LiF was studied in DFT (LDA), where its ε∞ (isotropic average) equals 2.114, its polarization-averaged long-wavelength refractive index equals 1.454 and its linear birefringence (e-ray index minus o-ray index) equals 0.000. As measured, it has an electronic permittivity of 2 and a refractive index of 1.39 (visible spectrum). Within DFT-r2SCAN, In2GaAsSb2 (Imm2, No. 44) (+1.2% biaxial strain parallel to (010)) is found to have a strain energy Es of 2.707 meV atom⁻¹ and a ⟨σ∥⟩ (tension positive) of 1.187 GPa.